Na2SbAsSe4 (Pc, no. 7) | r2SCAN | formation energy -0.7 eV/atom